Simulation summary

At the DFT-HSE06 level, Ag₅CuPt₂ [I4/mmm] shows a density of states within about 0.4 eV of the Fermi energy of 0.223 states/eV per atom, a maximum zone-centre vibrational frequency of the computational cell of 194.6 cm^-1 and an energy of mixing ΔE_mix (reference states: PtCu₃ and PtAg₃, both in space group Pm-3m) of 36.02 meV per atom. At the r²SCAN-L level, Yb2Ag3RuSi4 [C222] shows a density of states within about 0.4 eV of the Fermi energy of 0.464 states/eV per atom and an energy of mixing ΔE_mix (reference states: YbRu₂Si₂ and YbAg₂Si₂, both in space group I4/mmm) of 50.31 meV per atom. At the r²SCAN+SOC level, PtIr₄ [I4/m] shows a density of states within about 0.4 eV of the Fermi energy of 1.018 states/eV per atom. According to OFR2, In₃AlZn₂Ta₆ [I4mm] has a density of states within about 0.4 eV of the Fermi energy of 0.405 states/eV per atom. At the HISS level, Ru₄Sr₂SiGe₃ [Amm2] shows a density of states within about 0.4 eV of the Fermi energy of 0.159 states/eV per atom and an energy of mixing ΔE_mix (reference states: SrRu₂Ge₂ and SrRu₂Si₂, both in space group I4/mmm) of -4.583 meV per atom. At the DFT-PBEsol level, Zn₃VNb₂Ti₆ [Cmmm] (+2.4% biaxial strain in the (001) plane, other dimensions held) shows a density of states within about 0.4 eV of the Fermi energy of 1.320 states/eV per atom, an E(ε) − E(0) of 15.45 meV per atom and an average in-plane stress (tensile positive) of 6.100 GPa. At the DFT-HSE06 level, La2LuY3Bi6 [C2/m] shows a density of states within about 0.4 eV of the Fermi energy of 0.106 states/eV per atom and an energy of mixing ΔE_mix (reference states: LaYBi₂ and LuYBi₂, both in space group R-3m) of 9.320 meV per atom. According to DFT-r2SCAN, Al₂FeMnYC [Pmmm] (remark: doubtful: the cell isn't fully relaxed) has a density of states within about 0.4 eV of the Fermi energy of 0.550 states/eV per atom, a spin polarisation near the Fermi level of 2.96 %, a highest spin moment of any atom of 2.083 μ_B and an energy of mixing ΔE_mix (reference states: YMn₂Al₂C and YFe₂Al₂C, both in space group P4/mmm) of 11.31 meV per atom.